{"compound": "Hf(Mn0.75Al0.25)2", "space_group": "P6_3/mmc, #194", "system": "disordered solid solution", "method": "r2SCAN", "average Hf–Mn nearest-neighbor distance [Å]": 3.02, "average Hf–Al nearest-neighbor distance [Å]": 3.03, "average NN distance d(Mn–Mn) [Å]": 2.58, "average Mn–Al nearest-neighbor distance [Å]": 2.62, "average NN distance d(Al–Al) [Å]": 2.67}